Task: estimate the PBEsol result for a 2D sheet of Hf₂TeSeS₂.
Answer: ΔE_mix vs. isostructural 2D HfSeS and 2D HfTeS 0.997 meV atom⁻¹